DFT results

tetragonal IrCoGe₄ (iridium cobalt germanide) (space group P4/mmm), (101) facet, 13.3 Å thick layer by OFR2 (remark: doubtful: it includes the strain energy of another functional's geometry) -> surface formation energy 0.94 J/m^2
hexagonal Y₂Ni₃Cu intermetallic (space group P6₃/mmc), (101̄0) facet, 8.8 Å thick layer by DFT-LDA (remark: doubtful: it includes the strain energy of another functional's geometry) -> surface formation energy 1.69 J/m^2
tetragonal YB₄ (yttrium boride) (space group P4/mbm), (101) facet, 3.5 Å thick layer by r2SCAN meta-GGA -> surface formation energy 2.36 J/m^2
tetragonal YMnPdSi₂ (yttrium manganese palladium silicide) (space group I4̄m2), (100) facet, 8.0 Å thick layer by DFT (PBEsol) (remark: doubtful) -> surface formation energy 1.97 J/m^2
tetragonal Sc₅GeTe₄(100) surface (space group I4/m), 9.1 Å thick layer by HSE12s+SOC (remark: doubtful: it includes the strain energy of another functional's geometry) -> surface formation energy 0.82 J/m^2
tetragonal BiSO(100) surface (space group I4/mmm), 5.9 Å thick layer by DFT (PBEsol) -> surface formation energy 0.74 J/m^2
monoclinic Zn₂SiF₈(100) surface (space group C2/m), 8.7 Å thick layer by AM05 (remark: doubtful: it includes the strain energy of another functional's geometry) -> surface formation energy 0.55 J/m^2
BaZnTiSe4 (space group P4/nbm), (101) surface, 9.6 Å film by MACE-MPA-0 (machine-learned potential) -> surface formation energy 0.40 J/m^2
orthorhombic CdZn₄S₃Te₂(010) surface (space group Imm2), 4.1 Å thick layer by DFT (PBEsol) -> surface formation energy 0.31 J/m^2
monoclinic Nb₅C₂ (niobium carbide) (space group C2/c), (001) facet, 13.6 Å thick layer by HSE06 hybrid DFT (remark: doubtful: it includes the strain energy of another functional's geometry) -> surface formation energy 2.58 J/m^2
orthorhombic V₂Ni₃ intermetallic (space group Cmcm), (100) facet, 6.3 Å thick layer by r2SCAN meta-GGA -> surface formation energy 2.78 J/m^2
Mg5Rh4Pt (space group P4/mmm), (110) surface, 8.7 Å film by DFT (PBEsol) -> surface formation energy 1.69 J/m^2
tetragonal Mg₃TiNi₄ intermetallic (space group P4/mmm), (110) facet, 10.5 Å thick layer by DFT (PBEsol) -> surface formation energy 1.50 J/m^2
Zr2PtSi2 (space group P4/mbm), (100) surface, 9.5 Å film by r2SCAN+SOC -> surface formation energy 1.96 J/m^2
orthorhombic In₂AlNP₂(010) surface (space group Imm2), 3.9 Å thick layer by DFT (PBEsol) -> surface formation energy 0.68 J/m^2
Cu2FeAlO4 (space group P-3m1), (10-10) surface, 9.8 Å film by r2SCAN+rVV10 (remark: doubtful: it includes the strain energy of another functional's geometry) -> surface formation energy 1.09 J/m^2